Computed values

At the optB88-vdW level, intermetallic Ni$_{9}$Cu$_{2}$Ag (space group C2/m) shows a net spin moment of 0.39 Bohr magnetons per atom. According to MVS, CaVO$_{3}$ (calcium vanadium oxide) (space group Cmcm) has a net spin moment of 0.20 Bohr magnetons per atom. According to PBEsol, MnSn2 (space group I4/mcm) has a net spin moment of 0.66 Bohr magnetons per atom. According to PBEsol+U, anti-ThCr2Si2-type Gd$_{2}$BiO$_{2}$ (-0.5% uniaxial strain along [001]) has a net spin moment of 2.80 Bohr magnetons per atom. At the HSE06 level, Dy$_{2}$Ni$_{2}$Te (dysprosium nickel telluride) (space group P$\bar{6}$m2) shows a net spin moment of 2.29 Bohr magnetons per atom. At the r²SCAN level, In$_{3}$V$_{2}$NiSe$_{6}$ (indium vanadium nickel selenide) (space group P$\bar{6}$2m) shows a net spin moment of 0.31 Bohr magnetons per atom. According to PBEsol, intermetallic CoNiAg (space group I4mm) has a net spin moment of 0.76 Bohr magnetons per atom. At the PBEsol level, intermetallic Hf$_{2}$Mn$_{3}$Ir (space group R$\bar{3}$m) (-1% biaxial strain in the (11-20) plane) (remark: not the ground state; doubtful) shows a net spin moment of 0.25 Bohr magnetons per atom. At the BEEF-vdW level, Fe3GaSb2 (space group P6/mmm) shows a net spin moment of 0.00 Bohr magnetons per atom. At the PBEsol+SOC level, Ba1 Ir1 Ni1 O6 Sr1 (space group F$\bar{4}$3m) shows a net spin moment of 0.44 Bohr magnetons per atom. According to r²SCAN, La2Ru3Mn (space group R-3m) has a net spin moment of 0.47 Bohr magnetons per atom. According to r2SCAN+rVV10, Cu3As2O8 (space group P-1) (remark: not the ground state) has a net spin moment of 0.23 Bohr magnetons per atom.